Computed values

Q: What does r²SCAN give for Al3Er (space group R-3m)?
A: The number of electrons in occupied 5d states per Er atom is 2.7, the centre of gravity of the occupied Er 5d states with respect to the Fermi energy is -2.49 eV, the number of electrons in occupied 3p states per Al atom is 2.0 and the centre of gravity of the occupied Al 3p states with respect to the Fermi energy is -3.36 eV.

Task: estimate the r²SCAN result for ordered LaGe0.5Si0.5 (space group Pmc21).
Answer: number of electrons in occupied 5d states per La atom 2.2, centre of gravity of the occupied La 5d states with respect to the Fermi energy -1.92 eV, number of electrons in occupied 4f states per La atom 0.1, centre of gravity of the occupied La 4f states with respect to the Fermi energy -1.61 eV, number of electrons in occupied 4s states per Ge atom 1.3 and centre of gravity of the occupied Ge 4s states with respect to the Fermi energy -8.57 eV